Calculated properties

DFT-r2SCAN gives CaNiIn2(001) (No. 63) (d_slab = 7.5 Å) an average distance from each atom to its closest neighbor of 2.672 Å, a film thickness (nucleus to nucleus) of 6.545 Å and a smallest interatomic separation of 2.610 Å.

DFT-r2SCAN gives IrCo(010) (No. 62) (d_slab = 8.4 Å) an average distance from each atom to its closest neighbor of 2.542 Å, a film thickness (nucleus to nucleus) of 6.280 Å and a smallest interatomic separation of 2.538 Å.

DFT-PBEsol gives a thin (100)-oriented layer of SrPd2Sb2 (~14 Å thick, outermost Pd replaced by Pt) an average distance from each atom to its closest neighbor of 2.749 Å, a height difference Δz between the highest and lowest atoms of 12.08 Å and a substituent–host NN distance in the slab of 2.588 Å.

DFT-PBEsol predicts that a thin (001)-oriented layer of SrGe (~10 Å thick, outermost Sr replaced by Ba) has an average distance from each atom to its closest neighbor of 2.896 Å, a height difference Δz between the highest and lowest atoms of 9.096 Å and a substituent–host NN distance in the slab of 3.333 Å.

DFT-PBEsol predicts that Co3NiCu3(010) (No. 44) (d_slab = 5.2 Å) has an average distance from each atom to its closest neighbor of 2.413 Å, a film thickness (nucleus to nucleus) of 3.532 Å and a smallest interatomic separation of 2.318 Å.

DFT-PBEsol gives a (11-20) film of InGaTe (about 8 Å thick, with Sc for the outermost In) an average distance from each atom to its closest neighbor of 2.785 Å, a height difference Δz between the highest and lowest atoms of 8.000 Å and a substituent–host NN distance in the slab of 2.801 Å.

DFT-PBEsol predicts that Mn2Ge(001) (No. 139) (d_slab = 18.4 Å) has an average distance from each atom to its closest neighbor of 2.450 Å, a film thickness (nucleus to nucleus) of 15.81 Å and a smallest interatomic separation of 2.421 Å.

DFT-r2SCAN gives IrCo4Al5(010) (No. 65) (d_slab = 10.1 Å) an average distance from each atom to its closest neighbor of 2.435 Å, a film thickness (nucleus to nucleus) of 8.252 Å and a smallest interatomic separation of 2.359 Å.

DFT-HSE06 gives orthorhombic inverse perovskite Sr3SiO(001) (d_slab = 3.5 Å) an average distance from each atom to its closest neighbor of 2.569 Å, a film thickness (nucleus to nucleus) of 2.137 Å and a smallest interatomic separation of 2.408 Å.

DFT-r2SCAN gives CrIr5(110) (No. 123) (d_slab = 3.8 Å) an average distance from each atom to its closest neighbor of 2.485 Å, a film thickness (nucleus to nucleus) of 1.774 Å and a smallest interatomic separation of 2.383 Å.

DFT-HSE06 predicts that K2SnBr4(110) (No. 12) (d_slab = 8.1 Å) has an average distance from each atom to its closest neighbor of 2.917 Å, a film thickness (nucleus to nucleus) of 7.237 Å and a smallest interatomic separation of 2.719 Å.

DFT-r2SCAN gives LuPb2(100) (No. 139) (d_slab = 11.5 Å) an average distance from each atom to its closest neighbor of 3.236 Å, a film thickness (nucleus to nucleus) of 9.636 Å and a smallest interatomic separation of 3.205 Å.

DFT-PBEsol predicts that Co6Cu(001) (No. 12) (d_slab = 22.0 Å) has an average distance from each atom to its closest neighbor of 2.407 Å, a film thickness (nucleus to nucleus) of 20.69 Å and a smallest interatomic separation of 2.341 Å.

DFT-r2SCAN gives Y5AuTe4(001) (No. 87) (d_slab = 9.1 Å) an average distance from each atom to its closest neighbor of 2.929 Å, a film thickness (nucleus to nucleus) of 6.526 Å and a smallest interatomic separation of 2.750 Å.

DFT-r2SCAN gives YGe3(100) (No. 63) (d_slab = 4.0 Å) an average distance from each atom to its closest neighbor of 2.531 Å, a film thickness (nucleus to nucleus) of 6.248 Å and a smallest interatomic separation of 2.410 Å.

DFT-r2SCAN predicts that TiTaNbRu3(110) (No. 99) (d_slab = 4.3 Å) has an average distance from each atom to its closest neighbor of 2.580 Å, a film thickness (nucleus to nucleus) of 2.240 Å and a smallest interatomic separation of 2.572 Å.

DFT-PBEsol predicts that a (100) film of MgNi2Si2 (about 11 Å thick (on the ordered crystal's own axes), with Sc for the outermost Mg) has an average distance from each atom to its closest neighbor of 2.337 Å, a height difference Δz between the highest and lowest atoms of 9.978 Å and a substituent–host NN distance in the slab of 2.778 Å.

DFT-PBEsol gives InSeO3F(001) (No. 2) (d_slab = 13.0 Å) an average distance from each atom to its closest neighbor of 1.860 Å, a film thickness (nucleus to nucleus) of 12.10 Å and a smallest interatomic separation of 1.697 Å.

DFT-r2SCAN gives the (010) surface of CaPdGe (P21/c) (5.7 Å film) an average distance from each atom to its closest neighbor of 2.632 Å, a film thickness (nucleus to nucleus) of 4.134 Å and a smallest interatomic separation of 2.446 Å.

DFT-PBEsol predicts that the (110) surface of Fe5Pt2PdNi2 (Pmmm) (6.4 Å film) has an average distance from each atom to its closest neighbor of 2.510 Å, a film thickness (nucleus to nucleus) of 4.370 Å and a smallest interatomic separation of 2.429 Å.

DFT-r2SCAN gives W2RuPt(100) (No. 139) (d_slab = 3.9 Å) an average distance from each atom to its closest neighbor of 2.569 Å, a film thickness (nucleus to nucleus) of 2.021 Å and a smallest interatomic separation of 2.543 Å.

DFT-HSE06 gives HgZn3Se4(11-20) (No. 156) (d_slab = 4.1 Å) an average distance from each atom to its closest neighbor of 2.408 Å, a film thickness (nucleus to nucleus) of 2.768 Å and a smallest interatomic separation of 2.381 Å.

DFT-PBEsol gives a thin (11-20)-oriented layer of Y2PtTe (~10 Å thick, indexed on the ordered crystal's axes, outermost Pt replaced by Ir) an average distance from each atom to its closest neighbor of 2.804 Å, a height difference Δz between the highest and lowest atoms of 8.642 Å and a substituent–host NN distance in the slab of 2.686 Å.

DFT-HSE06 gives the (001) surface of BiGaO3 (Pnma) (10.8 Å film) an average distance from each atom to its closest neighbor of 1.959 Å, a film thickness (nucleus to nucleus) of 10.34 Å and a smallest interatomic separation of 1.834 Å.